| compound | space group | system | functional | remark | result |
|---|---|---|---|---|---|
| Ga1 Hf4 In1 N2 | No. 187 | S-for-N substitution (S$_{N}$), site fraction 1/8 | LDA | - | density of states within about 0.4 eV of the Fermi level 0.350 states/eV per atom |
| C2 Ge1 Hf4 P1 | No. 187 | - | rev-vdW-DF2 | - | density of states within about 0.2 eV of the Fermi level 0.300 states/eV per atom |
| Cd5Se4Te | I-4 | - | r²SCAN | - | formation energy -0.72 eV/atom |
| La2 Lu1 O6 Y1 | No. 146 | - | r²SCAN | - | formation energy -3.78 eV/atom |
| strontium zincate (SrZnO$_{2}$) | No. 152 | neutral Zn self-interstitial (Zn$_{i}$), relative to the pure elements, supercell of 36 atoms | r²SCAN | - | formation energy 2.46 eV |
| Sr3NbTi2O9 | Cmmm | - | mBEEF | - | density of states within about 0.4 eV of the Fermi level 0.192 states/eV per atom |
| (010) Ag1 Co3 Nb2 surface | No. 40 | slab thickness = 8.3 Å | r²SCAN | - | work function 4.01 eV |
| (110) Al1 Rh1 Ru1 Si1 surface | No. 216 | slab thickness = 10.4 Å | r2SCAN+D3(BJ) | - | surface energy 2.12 J/m2 |
| Ag1 Cl6 Cu1 Tl2 | No. 139 | Pb-for-Tl substitution (Pb$_{Tl}$), site fraction 1/8 | HSE | - | density of states within about 0.4 eV of the Fermi level 0.224 states/eV per atom |
| Ta1 Ti2 | - | slab model of the (10-11) surface, roughly 9 Å in thickness, outermost Ti sites occupied by Zr | WC | - | density of states within about 0.2 eV of the Fermi level 1.549 states/eV per atom |
| Co4 Cu5 | No. 139 | - | vdW-DF-C09 | doubtful: it includes the strain energy of another functional's geometry | formation energy 0.15 eV/atom |
| In4 Sc5 Zr1 | No. 123 | - | MACE-MPA-0 (machine-learned potential) | doubtful: it relaxed to a cell whose proportions differ from the given one's by over 8% | lowest optical phonon at the zone centre (negative if imaginary) 45.84 cm⁻¹ |